Calculations on the substitution step from [Sn(OH)<sub>4</sub>(H<sub>2</sub>O)<sub>2</sub>] + NH<sub>2</sub>OH to [Sn(NH<sub>2</sub>OH)(OH)<sub>4</sub>(H<sub>2</sub>O)] + H<sub>2</sub>O in water (ligand, in any protonation state: hydroxylamine) with PBE0-D3(BJ)/SMD//B3LYP-D4 with no outer waters (remark: not checked against measurements, and ωB97M-V/SMD's mean absolute error on binding constants is 8.1 log units) yield a log10 of the equilibrium constant at 25 °C of 4.5.

Calculations on gaseous ZrC17H34O6 in the saturated vapor over solid Zr2(C8H13O3)2(OiPr)6 (C8H13O3 has SMILES CC([O-])=CC(=O)OC(C)(C)C) (molecular crystal, space group P-1, 2 formula units per primitive cell) with r²SCAN+rVV10//rev-vdW-DF2 (remark: the same calculation in rev-vdW-DF2 missed its lab check on differences between like compounds; melting and decomposition are ignored; a very soft mode may overstate the entropy and pressure) yield a mole fraction (at the temperature where the vapor pressure is 1 Torr) of 0.46.

With transition-state theory on rev-vdW-DF2//r²SCAN+rVV10, we obtain for the reaction Ru(C6H6)(chd) → C12H13Ru* + H* (by C-H scission, and then H2O leaves to the gas, taking the surface's OH with it; Ru(C6H6)(chd) = (benzene)(1,3-cyclohexadiene)ruthenium) on Cu2O(100) with 5.6 bridging OH per nm² (a model of copper's native oxide) (1.43 nm² cell, gas at 10 Pa) (remark: this method missed its lab check on sticking probabilities; a lower path may exist; an upper limit) a log10 of the net rate per site in s⁻¹, ignoring competing reactions (150 °C) of -8.8, a log10 of the net rate per site in s⁻¹, ignoring competing reactions (250 °C) of -7.2, a log10 of the net rate per site in s⁻¹, ignoring competing reactions (350 °C) of -6.1 and a log10 of the net rate per site in s⁻¹, ignoring competing reactions (450 °C) of -5.3.

Calculations on perovskite SrTiO<sub>3</sub> with 1 Sr replaced by Ba in a supercell of 4 formula units (stress-free, space group Pm, pseudocubic axes a ≤ b ≤ c) with PBEsol on r²SCAN+rVV10 geometries (remark: this method missed its lab check; a lower form of the perovskite cell exists) yield an optical permittivity along a of 6.29, an optical permittivity along b of 6.15 and an optical permittivity along c of 6.15.

With DFT-LDA, we obtain for tetragonal (P42/nmc) ZrO2 with Gd on 12.5% of the cation sites and compensating vacancies on 3.12% of the O sites (clamped to the polar phase's (111) plane at 0% biaxial strain, in its own lowest orientation, one quasi-random Zr28Gd4O62 cell) (remark: not checked against measurements; the tetragonal cell is distorted, and is tetragonal only on average) a mean optical permittivity of 5.40.

Calculations on a C atom (bonded to O and 2 C) of intact adsorbed hexafluoroacetylacetone (enol) on hydroxylated monoclinic HfO<sub>2</sub>(-111) surface (2.3 terminal OH/nm², 2.3 bridging OH/nm²) (coverage 0.76 per nm²) with r²SCAN ΔSCF on r²SCAN+rVV10 geometries (remark: its lab check passed, but had no case like this; at best metastable, as a reacted form is lower; a bond of the surface opens) yield a core-level C 1s binding energy (from the vacuum level of the adsorbate-free surface, calibrated to one measured line) of 292.17 eV.

Calculations on polar o-HfO<sub>2</sub> with 3.12% of the cations replaced by Ca and 1.56% of the O sites left vacant as compensation ((111) film at -3% biaxial strain, one quasi-random Hf31CaO63 cell, single domain, axis 1 the long one and 3 along the polarization as counted from fluorite) with r2SCAN meta-GGA (remark: not checked against measurements) yield an elastic constant C44 of 94 GPa, an elastic constant C55 of 92 GPa and an elastic constant C66 of 132 GPa.

With optB88-vdW//rev-vdW-DF2, we obtain for the reaction cyclo[CH(SiH3)CHCHCHCH]* → (Cp)* + SiH3* on Ru/Si-terminated CsCl-type RuSi(110) (remark: the same calculation in rev-vdW-DF2 missed its lab check; it probably has a faster way to split) an activation barrier from the adsorbed reactant of 0.95 eV and an energy of the transition state relative to the gas-phase reactant of -1.19 eV.

With r2SCAN meta-GGA, we obtain for the Σ3 (22-1)/(001)[1-10] asymmetric tilt grain boundary in rock-salt MgO a radius of the largest interstitial hole, to the nearest nucleus of 2.56 Å.

With ωB97M-V//r²SCAN+rVV10, we obtain for the reaction Zr* + F* + HBr(g) → ZrBr* + HF(g) at a top Zr atom (originally bonded to already come out onto the surface, 6.4 Å from its site, and has 6 F) on fluorinated monoclinic ZrO2(-111), with 18.0 F per nm² (in a rebuilt form of the surface, 1.33 nm² cell) (remark: not checked against measurements; a state may be metastable; the surface has many rebuilt forms, and lower ones may exist; the surface is metastable, as it has a lower form) a reaction energy of the ligand's uptake of 0.23 eV.

Calculations on an O atom (in CO; bonded to C) of reacted RuCpEt(CO)2 (split into C8H10ORu (on Ru) and CO (on Ru)) on bare Ru(0001) slab (coverage 0.99 per nm²) with r²SCAN+rVV10 (remark: other products may be lower) yield a bond length O-C of 1.20 Å and a height above the adsorbate-free surface's top heavy atom of 2.6 Å.

With optB88-vdW//rev-vdW-DF2, we obtain for the reaction Mo((CH3)3CN)2(N(CH3)2)2* → Mo((CH3)3CN)2(CH3NCH2)(N(CH3)2)* + H* on Mo(110) (remark: this method puts whole depositions too far uphill) a reaction energy (each species adsorbed separately) of -0.86 eV.

With r²SCAN ΔSCF, we obtain for a Zn atom (neighbours O at 1.85 and 1.96 Å; H at 1.55 Å; nearest metal In at 3.24 Å; 1.55 Å from the defect) at interstitial H (charge -1; as H on metal; nearest metals Zn at 1.6 Å, In at 2.5 Å, Zn at 2.7 Å, Zn at 3.0 Å and In at 3.1 Å) in low-density amorphous structure of InGaZnO<sub>4</sub> at 4.75 grams per cubic centimetre (remark: not checked against measurements; a learned potential made the glass; usually not the lowest form at this charge; includes a lasting rearrangement of the glass; without the cell's charged background, about 0.2 eV higher per unit of positive charge) a core-level Zn 2p binding-energy shift (relative to its element's mean in the defect-free film) of 0.69 eV.

Calculations on the aqueous conversion of [Ba(NH3)(H2O)8]²⁺ (capped square antiprismatic, singlet) to [Ba(NH3)(H2O)6]²⁺ (capped trigonal prismatic, singlet) (balanced by liquid water) with LC-ωPBE-D3(BJ)/SMD//B3LYP-D4 with no outer waters (remark: not checked against measurements) yield a standard Gibbs energy change at 25 °C of -19.5 kJ/mol.

With r2SCAN meta-GGA, we obtain for a Zn atom (bonded to 4 O; 3.85 Å from the defect) at interstitial H (charge -1; as a hydroxyl; nearest metals Zn at 2.3 Å, Zn at 2.4 Å, Zn at 2.5 Å, Zn at 2.7 Å and Zn at 2.9 Å) in amorphous In-Zn oxide (In:Zn = 1:3) (remark: not checked against measurements; a learned potential made the glass; it may ionize in a larger cell; metals trap two of the electrons, and in HSE06 such forms are almost never as stable as charge +1; includes a lasting rearrangement of the glass; without the cell's charged background, about 0.2 eV higher per unit of positive charge; with the core hole its sign may differ) an initial-state Zn 1s binding-energy shift (relative to its element's mean in the defect-free film) of -0.35 eV and an initial-state Zn 1s binding-energy shift (relative to the same atom without the defect) of 0.02 eV.

Calculations on an In atom (bonded to 6 O at 2.11 to 2.35 Å) (the highest in coupling of 3 such) in amorphous oxide with a metal composition of In:Ga:Zn = 5:1:3 (defect-free, quenched sample 1) with r²SCAN with semicore states (remark: such values missed their lab check, which had only other elements; a learned potential made the glass) yield a quadrupole coupling C_Q of ¹¹⁵In of 230 MHz.

With r²SCAN + Boltzmann transport with a constant mean free path, we obtain for orthorhombic Sc<sub>3</sub>Ni<sub>4</sub>Ge<sub>4</sub> (space group Immm, No. 71) (r2SCAN structure, axes a < b < c) (remark: this method missed its lab check; the bands' parts of the mean Hall coefficient nearly cancel, so unequal scattering could change even its sign) an apparent carrier density from the size of the mean Hall coefficient at 295 K of 6.01 ×10²² cm⁻³ and a Hall mobility at 295 K per nm of mean free path of 0.453 cm²/(V s).

Calculations on tetrakis(dimethylamido)hafnium adsorbed on a full inhibitor layer of 1,3-diisopropylimidazol-2-ylidene (bound by IiPr → C9H15N2* + ½ H2; 1.3 per nm²), less one molecule per cell, on bare W(110) (1.48 nm² cell) with transition-state theory on rev-vdW-DF2//r²SCAN+rVV10 (remark: not checked against measurements; its electronic state is in doubt; with estimated vibrations) yield a Arrhenius activation energy of molecular desorption (250 °C) of 2.45 eV, a log10 of the rate constant of molecular desorption in s⁻¹ (150 °C) of -5.5, a log10 of the rate constant of molecular desorption in s⁻¹ (250 °C) of 0.1 and a log10 of the rate constant of molecular desorption in s⁻¹ (350 °C) of 3.9.

With r2SCAN meta-GGA, we obtain for a peroxide center from intrinsic hole trapping (q = +2) in amorphous indium-gallium-zinc oxide with a metal atom ratio of 2:1:2 (on atoms within a few Å of an O site at the top of the valence band, originally bonded to Ga at 1.90 Å, Zn at 1.94 Å, Zn at 2.04 Å, In at 2.11 Å) (remark: a learned potential made the glass; not checked against measurements, and a related check on crystals missed; one site in one model; includes a lasting rearrangement of the glass; the holes would rather be in the valence band) a transition level below conduction band (+2/0) of 1.42 eV and a transition level above valence band (+2/0) of -0.14 eV.

Calculations on thermally activated (plasma-free) ALD of RhAl on RhAl(110) exposing both Al and Rh, exposures in the order RhF₆, AlCl₃, H₂ (doses: 10 Pa for 2 s then 100 Pa for 10 s then 100 Pa for 10 s, with 5 s purges) with a mean-field microkinetic model on r²SCAN+rVV10//rev-vdW-DF2 (worse than guessing on published processes) (remark: this model missed its lab check; saturation is unsure, as dense layers rebuild the surface; self-limited growth, off the film's composition, with solid AlF3 favoured; not yet steady; the outcome rests on a by-product's vapour pressure, which is very unsure) yield a net Al growth per cycle (200 °C) of 0.00 atoms/nm² and a net Rh growth per cycle (200 °C) of 0.74 atoms/nm².

Calculations on the reaction OH* + MeSO3H → O3SMe* + H2O (surface group's replacement) on hydroxylated rutile SnO<sub>2</sub>(110) with terminal OH at 4.7 nm⁻² and bridging OH at 4.7 nm⁻² (1.29 nm² cell) with r²SCAN+rVV10 (remark: sensitive to the slab's thickness) yield a length of the new Sn-O bond in the product of 2.13 Å.

With optB88-vdW//r²SCAN+rVV10, we obtain for the reaction OH* + EtOH → OEt* + H2O (EtOH = ethanol) on amorphous Al2O3 with 7.2 OH per nm² (1.11 nm² cell) (remark: not checked against measurements; one patch of a glass that a learned potential made; the slab has a lower form) a reaction energy (from the separated reactants to the adsorbed products) of -0.59 eV, a reaction energy (from the separated reactants to the separated products) of -0.12 eV and a desorption energy of the gaseous product of 0.46 eV.

Calculations on vapor-phase InH<sub>2</sub>(OH<sub>2</sub>) splitting into neutral InH<sub>2</sub> and H<sub>2</sub>O fragments with CCSD(T)//ωB97X-D3(BJ) (remark: not checked against measurements) yield a bond dissociation energy at 0 K of 0.34 eV.

Calculations on polar o-ZrO<sub>2</sub> with 6.25% of the cations replaced by Sc and 1.56% of the O sites left vacant as compensation (stress-free, one quasi-random Zr30Sc2O63 cell, single domain, axis 1 the long one and 3 along the polarization as counted from fluorite) with r²SCAN+rVV10 (remark: not checked against measurements) yield a piezoelectric constant e33 of -1.43 C/m², a piezoelectric constant e31 of -1.36 C/m², a piezoelectric constant e32 of -1.73 C/m², a piezoelectric constant e15 of -0.20 C/m² and a piezoelectric constant e24 of 0.72 C/m².